r2SCAN+D3(BJ) run on LuInCl6 (lutetium indium chloride) (space group C2/m) finished: relative energy vs. C2/c ordering = 2.720 meV atom⁻¹
WC run on Pb3SSe2 (space group C2/m), C2/m order (remark: doubtful: it includes the strain energy of another functional's geometry) finished: relative energy vs. C2/c ordering = -1.322 meV atom⁻¹